- Mo4IrRhAl6 (P-3m1): PET-OMAD-S (machine-learned potential) Hill-averaged shear modulus G<sub>H</sub> 125.8 GPa, Hill-averaged Young's modulus 311.3 GPa, elastic stiffness constant C<sub>11</sub> 372.1 GPa, elastic stiffness constant C<sub>12</sub> 77.29 GPa, elastic stiffness constant C<sub>13</sub> 126.0 GPa, elastic stiffness constant C<sub>33</sub> 382.4 GPa